Computed values

- hexagonal CuS: DFT (PBE) formation enthalpy -0.20 eV per atom; vs measured: formation enthalpy = -53.1 kJ/mol, or -0.275 eV/atom (covellite, 298.15 K)
- Cl2CuO2Sr2 (space group I4/mmm, No. 139): r2SCANh formation enthalpy -2.40 eV per atom
- AlAu2Hf (space group Fm-3m, No. 225): B3LYP formation enthalpy -0.52 eV per atom
- bixbyite-type O3Tl2: SCAN formation enthalpy -0.68 eV per atom; vs measured: formation enthalpy = -0.8097 eV/atom (298 K)